{"compound": "Zr2Co2Al", "space_group": "P4/mbm", "system": "(100) surface, 13.7 Å film", "method": "GGA-PBEsol", "specific surface energy [J/m^2]": 2.24}
{"compound": "trigonal LaGa₂Ge₂ (lanthanum gallium germanide)", "space_group": "P-3m1", "system": "(11-20) face, d_slab = 8.8 Å", "method": "DFT-LDA", "remark": "doubtful: it includes the strain energy of another functional's geometry", "specific surface energy [J/m^2]": 0.93}
{"compound": "CaSb", "space_group": "P63/mmc", "system": "(11-20) surface, 14.2 Å film", "method": "HSEsol+SOC", "remark": "doubtful", "specific surface energy [J/m^2]": 0.74}
{"compound": "tetragonal intermetallic Ir₃PtGa₄", "space_group": "P4/mmm", "system": "(110) face, d_slab = 4.1 Å", "method": "HSE06 hybrid DFT", "remark": "doubtful: it includes the strain energy of another functional's geometry", "specific surface energy [J/m^2]": 1.87}
{"compound": "hexagonal Co", "space_group": "P6/mmm", "system": "(10-10) face, d_slab = 11.2 Å", "method": "HSE06 hybrid DFT", "remark": "doubtful: it includes the strain energy of another functional's geometry", "specific surface energy [J/m^2]": 1.07, "measured": "Co (Fm-3m): mean surface energy = 2.282 J/m² (high temperature, near melting point)"}
{"compound": "Mo4GaGeC2", "space_group": "P-6m2", "system": "(11-20) surface, 6.2 Å film", "method": "r²SCAN+SOC", "remark": "doubtful: it includes the strain energy of another functional's geometry", "specific surface energy [J/m^2]": 2.22}
{"compound": "Pd4AuIn", "space_group": "C2/m", "system": "(100) surface, 8.4 Å film", "method": "r2SCAN meta-GGA", "specific surface energy [J/m^2]": 1.59}
{"compound": "tetragonal LaIrRhSnP", "space_group": "P4/nmm", "system": "(100) face, d_slab = 8.2 Å", "method": "r²SCAN+SOC", "specific surface energy [J/m^2]": 1.03}
{"compound": "orthorhombic Lu₂TlF₇ (lutetium thallium fluoride)", "space_group": "Cmmm", "system": "(100) face, d_slab = 6.9 Å", "method": "PET-MAD-S 1.6 (machine-learned potential)", "specific surface energy [J/m^2]": 0.45}
{"compound": "tetragonal LaCuNiGe₂ (lanthanum copper nickel germanide)", "space_group": "P4/nmm", "system": "(100) face, d_slab = 4.2 Å", "method": "r²SCAN+rVV10", "specific surface energy [J/m^2]": 1.43}
{"compound": "orthorhombic Cs₂TlAs (cesium thallium arsenide)", "space_group": "Amm2", "system": "(010) face, d_slab = 8.4 Å", "method": "MACE-MPA-0 (machine-learned potential)", "specific surface energy [J/m^2]": 0.23}
{"compound": "rhombohedral Eu₂PBr", "space_group": "R-3m", "system": "(10-10) face, d_slab = 6.1 Å", "method": "PET-OMat-S (machine-learned potential)", "specific surface energy [J/m^2]": 0.64}
{"compound": "K2HgGeSe4", "space_group": "I-42m", "system": "(100) surface, 4.0 Å film", "method": "HSE06 hybrid DFT", "specific surface energy [J/m^2]": 0.20}
{"compound": "tetragonal ScAsTe", "space_group": "P4/nmm", "system": "(100) face, d_slab = 5.8 Å", "method": "HSE06 hybrid DFT", "remark": "doubtful: it includes the strain energy of another functional's geometry", "specific surface energy [J/m^2]": 1.02}
{"compound": "orthorhombic ZrCoSi₃ (zirconium cobalt silicide)", "space_group": "Cmmm", "system": "(100) face, d_slab = 3.8 Å", "method": "HSE06 hybrid DFT", "remark": "doubtful: it includes the strain energy of another functional's geometry", "specific surface energy [J/m^2]": 1.57}
{"compound": "orthorhombic Ca₂AlSi (calcium aluminum silicide)", "space_group": "Amm2", "system": "(010) face, d_slab = 11.1 Å", "method": "HSE06 hybrid DFT", "remark": "doubtful: it includes the strain energy of another functional's geometry", "specific surface energy [J/m^2]": 0.93}
{"compound": "Mn3Sn2", "space_group": "R-3m", "system": "(10-11) surface, 4.5 Å film", "method": "PBEsol+SOC", "remark": "not the ground state; doubtful", "specific surface energy [J/m^2]": 1.47}
{"compound": "tetragonal intermetallic CaTaIr", "space_group": "P4/nmm", "system": "(100) face, d_slab = 4.5 Å", "method": "GGA-PBEsol", "specific surface energy [J/m^2]": 1.54}
{"compound": "tetragonal Y₂Sc₂Ge₂N", "space_group": "I4/mmm", "system": "(100) face, d_slab = 10.6 Å", "method": "PET-OMAD-S (machine-learned potential)", "specific surface energy [J/m^2]": 1.42}
{"compound": "trigonal K₂PdNiH₆ (potassium palladium nickel hydride)", "space_group": "P-3m1", "system": "(11-20) face, d_slab = 11.2 Å", "method": "r2SCAN meta-GGA", "specific surface energy [J/m^2]": 0.36}
{"compound": "hexagonal Ba₂AuCuAs₂ (barium gold copper arsenide)", "space_group": "P-6m2", "system": "(11-20) face, d_slab = 11.0 Å", "method": "r2SCAN meta-GGA", "specific surface energy [J/m^2]": 0.70}
{"compound": "Pt8Al", "space_group": "I4/mmm", "system": "(100) surface, 12.4 Å film", "method": "GGA-PBEsol", "specific surface energy [J/m^2]": 2.44}
{"compound": "monoclinic intermetallic Sr₂Pt₂In", "space_group": "C2/c", "system": "(100) face, d_slab = 9.9 Å", "method": "r²SCAN+D3(BJ)-ATM", "remark": "doubtful: it includes the strain energy of another functional's geometry", "specific surface energy [J/m^2]": 1.00}
{"compound": "trigonal SnGe₃C₂", "space_group": "P3m1", "system": "(11-20) face, d_slab = 3.6 Å", "method": "GGA-PBEsol", "specific surface energy [J/m^2]": 0.85}
{"compound": "tetragonal Ni₃Ge (nickel germanide)", "space_group": "I4/mmm", "system": "(100) face, d_slab = 3.6 Å", "method": "HISS", "remark": "doubtful: it includes the strain energy of another functional's geometry", "specific surface energy [J/m^2]": 2.02}
{"compound": "trigonal SrSn₂Se₃ (strontium tin selenide)", "space_group": "P-3m1", "system": "(10-10) face, d_slab = 7.4 Å", "method": "r2SCAN meta-GGA", "remark": "doubtful: it includes the strain energy of another functional's geometry", "specific surface energy [J/m^2]": 0.42}
{"compound": "hexagonal KLiS (potassium lithium sulfide)", "space_group": "P6₃/mmc", "system": "(11-20) face, d_slab = 8.3 Å", "method": "HSE06 hybrid DFT", "specific surface energy [J/m^2]": 0.48}
{"compound": "tetragonal AuAsO₄", "space_group": "I-4", "system": "(100) face, d_slab = 9.0 Å", "method": "MACE-MPA-0 (machine-learned potential)", "specific surface energy [J/m^2]": 0.31}
{"compound": "KMnCl3", "space_group": "P4/mbm", "system": "(100) surface, 6.9 Å film", "method": "BLYP", "remark": "not the ground state; doubtful: it includes the strain energy of another functional's geometry", "specific surface energy [J/m^2]": 0.06}
{"compound": "tetragonal BeHgS₂ (beryllium mercury sulfide)", "space_group": "I-42d", "system": "(110) face, d_slab = 7.7 Å", "method": "PBEsol+D3(BJ)", "remark": "doubtful: it includes the strain energy of another functional's geometry", "specific surface energy [J/m^2]": 0.71}
{"compound": "Zr8Sn", "space_group": "I4/mmm", "system": "(110) surface, 6.8 Å film", "method": "r2SCAN meta-GGA", "specific surface energy [J/m^2]": 1.73}
{"compound": "hexagonal LaScO₃ (lanthanum scandium oxide)", "space_group": "P-6m2", "system": "(11-20) face, d_slab = 14.8 Å", "method": "r2SCAN meta-GGA", "specific surface energy [J/m^2]": 1.71}